Calculated properties

orthorhombic Na$_5$InO$_4$ (Pmmn), (010) slab, film 3.8 angstroms in thickness by HSE06 hybrid DFT => mean nearest-neighbour distance 2.108 angstrom, geometric slab thickness excluding atomic radii 3.370 angstrom, minimum distance between any two atoms 2.048 angstrom
orthorhombic HgSe (Pnma), two-dimensional (2D) nanosheet, 3 layers thick by HSE06+D3 => mean nearest-neighbour distance 2.565 angstrom, geometric thickness (center to center of the outermost atoms) 11.39 angstrom, average interlayer spacing 4.360 angstrom
RbO2 (C2/c), (010) surface, 9.0 Å film by r2SCAN meta-GGA => mean nearest-neighbour distance 1.820 angstrom, geometric slab thickness excluding atomic radii 7.734 angstrom, minimum distance between any two atoms 1.320 angstrom
cubic KNa$_2$Sb (Fm$\bar{3}$m), (110) slab, film 5.4 angstroms in thickness by DFT (PBEsol) => mean nearest-neighbour distance 3.167 angstrom, geometric slab thickness excluding atomic radii 3.576 angstrom, minimum distance between any two atoms 3.100 angstrom